Calculations on an unsupported 6-cation-layer HfO2 (100) slab cleaved from the tetragonal P42/nmc phase (pristine surface, indexed using lattice parameters 3.6, 3.6 and 5.2 Å) with r2SCAN+rVV10 (remark: not checked against measurements; the film left that phase as it relaxed, and what it became depends on the search) yield a surface excess stress per side of the slab, parallel to the 5.16 Å cell axis (negative if compressive) of -5.99 N/m, an excess stress per surface transverse to the 5.16 Å cell edge (positive values tensile) of 9.43 N/m and an excess shear stress per face along the 5.16 Å cell edge (absolute value) of 0.03 N/m.